compound & symmetry & case & method & electron work function [eV] \\
\hline
Pd$_2$AuZn & Fm-3m, No. 225 & (110) facet, film 6.6 angstroms in thickness & r²SCAN & 4.95 \\
Sc$_3$RuCo$_2$Sn$_3$ & P-62m, No. 189 & (10-10) facet, film 19.2 angstroms in thickness & BEEF-vdW & 4.20 \\
Ti$_2$As & I4/mmm, No. 139 & (001) facet, film 14.1 angstroms in thickness & LDA & 3.49 \\
Pd8Au2Te & C2/m & (100) surface, 13.7 Å film & GGA-PBEsol & 5.14 \\
Fe4Zn3 & - & (001) film, about 10 Å thick ({100} on the underlying cubic axes), with Hg for the outermost Zn & PBEsol+SOC & 4.49 \\
IrZn$_8$ & - & (100) thin film, approximately 8 Å thick, {110} in cubic notation, with silver replacing the outermost zinc & HSE & 4.14 \\
V4SiSb2 & I4/mcm & (101) surface, 8.4 Å film & GGA-PBEsol & 4.35 \\
ZrCuAl & P-62m & (10-10) surface, 5.7 Å film & r²SCAN & 3.51 \\